DFT results

* V_As defect in the vicinity of the interface between HfO2 and the Ga-terminated (001) surface of GaAs, 7.6 Å into the GaAs from interface 1, the upper cation-terminated (001) face of GaAs against HfO2, site bonded to 4 Ga: hybrid DFT (HSE06) (remark: one site in one model; shallow levels aren't counted; the defect moves or rebonds away from this site) preferred charge state in the p-type limit (Fermi level at the GaAs VBM) 1 e, stable charge q at the GaAs conduction-band edge Fermi level position -3 e
* interstitial O near the Al2O3/Ga-terminated GaAs(001) interface, 1.0 Å into the amorphous Al2O3 from interface 2, the lower cation-terminated (001) face of GaAs against Al2O3, bonded to 1 Al + 2 Ga at charge +2, bonded to 1 Al + 2 Ga at charge -2: TASK (remark: one site in one model; shallow levels aren't counted; includes a wider rearrangement of the stack; the defect moves or rebonds away from this site; its depth differs with its charge) preferred charge state in the p-type limit (Fermi level at the GaAs VBM) 2 e, stable charge q at the GaAs conduction-band edge Fermi level position -2 e
* an As vacancy near the interface of pseudomorphic In0.5Ga0.5P on GaAs(001), 4.9 Å into the GaAs from interface 1, at a site bonded to 4 Ga: hybrid DFT (HSE06) (remark: one site in one model; shallow levels aren't counted; the defect moves or rebonds away from this site) preferred charge state in the p-type limit (Fermi level at the GaAs VBM) 1 e, stable charge q at the GaAs conduction-band edge Fermi level position -3 e